4H-SiC (space group P6₃mc) with 0.781% of the Si atoms replaced by N (3.8×10²⁰ cm⁻³), neutral dopant in a periodic supercell, quasi-cubic site with 4 C neighbors, undoped r2SCAN lattice parameters, Cs site symmetry, without SOC / LAK on r2SCAN geometries (remark: not checked against measurements; another form is close in energy, and other methods may prefer it) / EV(doped) − EV(undoped) with the host cores aligned -0.006 eV / VBM spectral weight 85 % / N contribution to the valence band maximum 0.8 % / exchange splitting of the valence band maximum (minority minus majority spin) -0.058 eV / conduction-band shift ΔEc relative to the undoped crystal, aligned at the host cores 0.000 eV / spectral weight retained by the conduction band edge 91 %
InAlP₂:Cd (P-4m2, [Cd] = 6.8×10²⁰ cm⁻³, 6.25% of In sites), ordered alloy, periodically repeated neutral dopants, lattice constants fixed at the undoped r2SCAN values, no SOC / HSE06 on r2SCAN geometries (remark: not checked against measurements) / EV(doped) − EV(undoped) with the host cores aligned 0.130 eV / VBM spectral weight 94 % / Cd contribution to the valence band maximum 3.1 % / conduction-band shift ΔEc relative to the undoped crystal, aligned at the host cores 0.062 eV / spectral weight retained by the conduction band edge 99 % / atom-projected weight of Cd at the conduction band edge EC 1.4 %